Computed values

At the MGGAC level, chalcopyrite zinc tin diphosphide (space group I4̄2d) ((001) plane strained biaxially by +2%) shows a median optical excitation energy of 4.905 eV.
According to DFT-r2SCAN, Y₄SbTe₃S (space group Cm) has a V/N of 31 A^3/atom.